crystal & space group & theory & mean density of states in a window of roughly ±0.4 eV centred on E$_{F}$ [states/eV per atom] \\
\hline
Ag4Al & I4/m & LDA & 0.264 \\
SnPbS$_{4}$ & I422, No. 97 & LDA & 0.065 \\